According to PBEsol ΔSCF on r²SCAN+rVV10 geometries, a C atom (bonded to 2 O and C) of intact adsorbed EtCOOH on anatase TiO2(001) hydroxylated to 4.7 terminal OH groups/nm² (at a coverage of 0.78/nm²) (remark: the real surface's full reconstruction is left out; less sure, as electrons probably drifted into a level that the hole pulls down) has an EB(C 1s) (adsorbate-free surface E_vac = 0, calibrated to one experimental line) of 294.44 eV. At the harmonic transition-state theory on r²SCAN+rVV10//rev-vdW-DF2 level, the reaction Ru(Me-amd)2(CO)2* → Ru(Me-amd)(CO)2* + Me-amd* on Ru(0001) precovered with 7.5 O per nm² (1.59 nm² cell, Me-amd: N,N'-dimethylacetamidinate) (remark: the same calculation in rev-vdW-DF2 missed its lab check on clean surfaces' barriers; the barrier may be far too high, as the path may not begin at the reactant's lowest pose; may be too fast, as any rise to the separated fragments isn't counted) shows a log10(kf/s⁻¹) at 200 °C of -4.3, a log10(kf/s⁻¹) at 300 °C of -0.9, a log10(kf/s⁻¹) at 400 °C of 1.5 and a log10 of the reactive sticking coefficient at 300 °C, neglecting site blocking by the layer of 0.0. At the LAK on r²SCAN geometries level, a Zn atom (bonded to 5 O; 3.67 Å from the defect) at an O vacancy (charge +2; the missing O was bonded to 1 In and 3 Zn; nearest metals Zn at 2.4 Å, Zn at 2.5 Å, Zn at 2.7 Å, Zn at 3.1 Å and In at 3.1 Å) in amorphous oxide of In and Zn in the atomic ratio 1:5 (remark: such values missed their lab check; a learned potential made the glass; includes a lasting rearrangement of the glass) shows a ⁶⁷Zn quadrupolar coupling constant C_Q of -20.0 MHz. At the HSE06-D3(BJ)//r²SCAN+rVV10 level, the reaction SiH3(g) + H* → SiH4(g) (abstraction by a radical) at a surface Si atom that is rebonded to a step on H-covered Si(001)-2×1 with rebonded SB steps (4.73 nm² slab cell) (remark: r2SCAN+rVV10 missed its lab check on barriers; a barrierless path may exist; the surface has already gained unpaired spins) shows a ΔE‡ (from the adsorbed state) of 0.60 eV. At the r²SCAN with half a core hole level, an O atom (neighbours Ga at 1.86 Å (which has 4 O), Zn at 1.92 Å (3 O), In at 2.21 Å (5 O)) in amorphous InGaZnO4 of low density (4.75 g/cm³) (defect-free, quenched sample 8, 1 eV broadening, energy scale calibrated to ZnO's measured peak) (remark: such values missed their lab check; a learned potential made the glass) shows an O K-edge NEXAFS peak position (5th of 5) of 546.5 eV. At the DFT (r2SCAN) level, TiAl3 (I4/mmm) (D022 structure) shows a Bader charge of Al on the site with 8 Al and 4 Ti neighbors of -0.30 e. According to ωB97X-D3(BJ), the ligand-exchange pathway from ScBr3 + SiF4 to ScBr2F + SiBrF3 in the gas phase has a length of the reacting Sc–Br bond in the first reactant of 2.41 Å, a Mayer bond index for the Sc-Br bond that reacts in the first reactant of 1.12, a Sc partial charge in the first reactant (Hirshfeld scheme) of 0.59 e, a separation between the Si and F atoms of the second reactant's reacting bond of 1.57 Å, a Si–F Mayer bond order in the second reactant (reacting bond) of 1.20 and a Si Hirshfeld charge (reactant 2) of 0.69 e. According to r²SCAN+rVV10, a (0001) slab in vacuum with 6 cation layers cleaved from bulk wurtzite GaN (space group P6_3mc) (4 each of F⁻ and H⁺ adsorbed on the positive and negative surfaces, respectively, per 2×2 cell of 35 Å²) (remark: not checked against measurements; the relaxation didn't fully converge) has a cation layer 1–2 spacing change vs. bulk (layer 1 at the positive polar face) of 2.8 %, a cation layer 2–3 spacing change vs. bulk (layer 1 at the positive polar face) of 0.7 %, a cation layer 3–4 spacing change vs. bulk (layer 1 at the positive polar face) of 0.6 %, a cation layer 4–5 spacing change vs. bulk (layer 1 at the positive polar face) of 0.6 % and a cation layer 5–6 spacing change vs. bulk (layer 1 at the positive polar face) of 0.9 %. At the HSE06 ΔSCF level, a Ga atom (bonded to 4 O at 1.85 to 1.89 Å and 1 F at 2.17 Å; bonded to the added F; 3.6 Å into the amorphous In3GaZn2O8 from the interface) at an O vacancy with added F (charge +1; 2.8 Å into the amorphous In3GaZn2O8 from the interface) in a stack of amorphous HfO2 on amorphous In3GaZn2O8 (remark: atoms' shifts narrowly missed their lab check; one small model of the interface) shows a Ga 2p core-level shift relative to the same atom in the defect-free structure of 0.57 eV. At the r²SCAN+rVV10 level, bare W(110) following nitrogen adsorption, 7.1 × 10¹⁴ cm⁻² N added (lateral cell area of 0.85 nm²) (remark: from a provisional projection) shows an average back-bond ICOHP to W before surface modification (bonds that stay intact, surface W that receives 2 added N) of -2.60 eV and a final-state average ICOHP of the unbroken back bonds to W of surface W atoms having 2 added N neighbors of -2.01 eV. At the hybrid DFT (HSE06) level, barium on the hafnium site in 1T-HfS2 shows a maximum stable charge state, q_max of 2 e. At the optB88-vdW//rev-vdW-DF2 level, the reaction Ti(N(CH3)2)3(Cp)* → Ti(CH3NCH2)(N(CH3)2)2(Cp)* + H* on Si-terminated C54-TiSi2(111) precovered with 8.8 Cl per nm² (1.82 nm² cell) (remark: the same calculation in rev-vdW-DF2 missed its lab check on clean surfaces' barriers; the surface itself rearranges; the layer rearranges into a lower form than its reference; an adsorbed state may be short-lived; counts from the reactant's rearranged layer; may include a further rebuilding of the surface; only an estimate, as no saddle converged) shows an Ea from the adsorbed reactant of 0.36 eV. At the harmonic transition-state theory on r²SCAN+rVV10//rev-vdW-DF2 level, the reaction Ir(C2H4)2(Cp)* → Ir(C2H4)2* + (Cp)* on Ir(211) precovered with 7.7 CO per nm² (simulation cell of 1.82 nm² in the surface plane) (remark: the same calculation in rev-vdW-DF2 missed its lab check on clean surfaces' barriers; the barrier may be too high, as the path starts above the reactants' lowest state; DFT didn't follow the whole path; may be too fast, as any rise to the separated fragments isn't counted) shows a log10(kf/s⁻¹) at 200 °C of -11.2, a log10(kf/s⁻¹) at 300 °C of -7.1, a log10(kf/s⁻¹) at 400 °C of -4.2 and a log10 of the reactive sticking coefficient at 300 °C, neglecting site blocking by the layer of -6.3. At the r²SCAN+rVV10 level, a supported Al_6 cluster on bare RuAl(110) (unreacted on the surface) (remark: this method missed its lab check; a larger cell may hold a lower, longer shape; the program warned about an electronic state; the slab's magnetism may be an artefact) shows an energy of the heaped or upright form relative to the flat-lying form of 1.31 eV. According to LDA + Kubo-Greenwood on PBEsol geometries, randomly placed Co atoms on Al sites in Al (Fm-3m) (12.0 per 100 lattice sites, begun with parallel moments, atoms at rest, averaged over directions, two spin channels in parallel) (remark: spin mixing could raise it) has a ρ_res of 40.9 micro-ohm cm and a ρ_res/c (c = defect concentration) of 3.4 μΩ cm per % of sites. At the TASK on r²SCAN geometries level, Ge-substituted AlAs (F-43m, 3.12% Ge occupancy on the Al site, 6.8×10²⁰ cm⁻³) (periodically doped with neutral impurities, r2SCAN cell parameters from before doping, excluding SOC) (remark: not checked against measurements) shows a computed average majority-spin Ge s-level energy in the gap above the valence-band edge of 1.99 eV, a computed lower band edge of the majority-spin Ge s defect band within the gap, above EV of 1.77 eV, a computed top of the majority-spin Ge s level in the gap above the valence band edge of 2.06 eV, an occupation of the majority-spin Ge s level in the band gap of 98 % and an on-site Ge contribution to the majority-channel Ge s state in the forbidden gap of 31 %. According to DFT (r2SCAN), zirconium diffusion by exchange with a vacancy in Re (No. 194) (replacing rhenium, with a rhenium-site vacancy as its partner) has a Bader atomic charge of zirconium in the transition-state configuration of 1.49 e, a magnetic moment of Zr at the transition state of 0 μB, a saddle-point relaxation volume of 3.2 Å3 and a shortest Zr-Re interatomic distance at the saddle point of 2.72 Å. According to BEEF-vdW on rev-vdW-DF2 geometries, an ordered monolayer of the alkene C8H8 (Ge-H* + R-CH=CH2 → Ge-CH2CH2R*, R = phenyl) on H-capped Ge(111) (every first-layer Ge bearing a single H) (coverage 4.81 molecules nm⁻², 2 per surface cell) (remark: this kind of calculation missed its lab check; such changes were mostly too negative) has a vacuum level shift ΔE_vac on coating, excluding band bending of -0.68 eV. At the TASK level, the N-for-Si substitution in the near-interface region of SiO2 on polar-oriented 4H-SiC (0.6 Å deep in 4H-SiC from interface 2, SiO2 on the (000-1) C face, 4-fold C-coordinated site) (remark: one site in one model; shallow levels aren't counted; includes a wider rearrangement of the stack) shows a thermodynamically stable charge state with EF at the 4H-SiC valence band maximum of 1 e and an equilibrium charge state at EF = EC in 4H-SiC of -1 e. According to HSE06 on r²SCAN geometries, a Zn atom (bonded to 4 O; 4.00 Å from the defect) at an O vacancy holding two H (charge +2; as one H on metal and a hydroxyl; the missing O was bonded to 4 Zn; nearest metals Zn at 1.9 Å, Zn at 2.0 Å, Zn at 2.4 Å, Zn at 2.7 Å and Zn at 3.5 Å) in amorphous oxide of Ga and Zn in the atomic ratio 1:5 (remark: such values missed their lab check; a learned potential made the glass) has a ⁶⁷Zn quadrupolar coupling constant C_Q of -22.2 MHz. According to LAK on r²SCAN+rVV10 geometries, HfS2 (P-3m1) with Nb on 2.08% of the Hf sites (3.1×10²⁰ cm⁻³) (bulk layered crystal, periodic array of neutral dopants, at the undoped r2SCAN+rVV10 lattice, site symmetry 2/m, no spin-orbit coupling) (remark: not checked against measurements; another form is close in energy, and other methods may prefer it) has a computed mean energy of the second-lowest majority-spin in-gap impurity band relative to the VBM of 1.42 eV, a computed E − EV at the bottom of the second-lowest majority-spin in-gap impurity band of 1.29 eV, a computed top of the second-lowest majority-spin impurity band in the band gap, measured from the valence-band maximum of 1.52 eV, a filling of the second-lowest majority-spin impurity band in the gap of 0.0 %, a Nb character of the second-lowest majority-spin impurity band in the band gap of 57 % and a weight of the second-lowest majority-spin in-gap impurity band on the atoms neighboring Nb of 14 %. According to r²SCAN+rVV10, the reaction Si-O + CH3OH → Si-OCH3 + H-O of one molecule with one Si-O bond in amorphous phase of Si2N2O (a single 1.63 Å bond, picked for its low TS energy, between the attacked Si (bound to 3 O, 1 N) and the leaving O (bound to 2 Si, bond angle 122°)) (remark: a learned potential made the glass) has a zero-point correction ΔE_ZPE for the intact molecule adjacent to the bond before reaction (vs. isolated molecule and pristine glass) of 0.13 eV. According to TASK on r²SCAN geometries, zinc-blende SiC (3C, F-43m) containing 7.6×10²⁰ Zn atoms/cm³ in place of 1.56% of the C atoms (periodically doped with neutral impurities, r2SCAN cell parameters from before doping, excluding SOC) (remark: not checked against measurements) has a computed dopant-induced band-gap change ΔEg between host-derived band edges of 0.142 eV. At the r²SCAN with semicore states level, an O atom (bonded to 2 In and 1 Ga at 1.89 to 2.19 Å) in amorphous In-Ga-Zn oxide (In:Ga:Zn = 2:1:3) (defect-free, quenched sample 6) (remark: such values missed their lab check; a learned potential made the glass) shows an oxygen-17 quadrupolar coupling C_Q of 5.48 MHz.